Simulation summary

formula; symmetry; case; functional; remark; E_surf [J/m²]
AlAsO4; Cmmm; (100) surface plane; r2SCAN; -; 0.68
PaOs3B; P-6m2; (10-12) surface plane; r2SCAN+rVV10; -; 2.49
Sc3ZrH4S2; P3m1; (01-14) surface plane; PBEsol; -; 1.31
AgNbO3; R3c; (11-20) surface plane; r2SCAN; -; 0.78
ordered Ge0.75Si0.25; I-42d; (116) surface plane; r2SCAN; may be polar; 1.24
Ba2Sc2O5; P4/mmm; (001) surface plane; r2SCAN; -; 0.82
FeZn7; Fm-3m; (211) surface plane; r2SCAN; -; 1.09
YHf2N3; I4/mmm; (001) surface plane; r2SCAN; -; 1.41
ordered PtSe0.5S0.5; P-4m2; (103) surface plane; r2SCAN; may be polar; 1.05
Zr2BS; R-3m; (10-17) surface plane; r2SCAN; -; 1.52
GaGeP; P3m1; (11-21) surface plane; r2SCAN; may be polar; 1.01
Na5Ca3Pd; P-62m; (11-20) surface plane; r2SCAN; -; 0.29
SrMg2N2; P63/mmc; (0001) surface plane; r2SCAN; -; 1.02
Ni2Mn2Cr2O9; P-3c1; (01-13) surface plane; r2SCAN+U; -; 1.63
β-HfMo2O8; -; (11-1) surface plane; r2SCAN; -; 0.62
Li3Au5S4; R-3m; (21-31) surface plane; r2SCAN; -; 0.39
Ga2GeTe; Pmc21; (010) surface plane; r2SCAN+rVV10; -; 0.38
ZrNb6; R-3; (02-21) surface plane; r2SCAN; -; 2.23
NbN; R-3m; (01-18) surface; PBEsol; -; 2.03
Na3Li3Lu4O9; P21/m; (001) surface; r2SCAN; -; 0.58
ZnGaSnAs3; C2221; (201) surface plane; r2SCAN; -; 0.76
Ba3Ga3N5; P-1; (10-1) surface plane; r2SCAN; -; 0.54
Ta2VRe2; I4mm; (001) surface plane; r2SCAN; -; 3.51
Cs2PbGe; I-4c2; (100) surface; r2SCAN; -; 0.18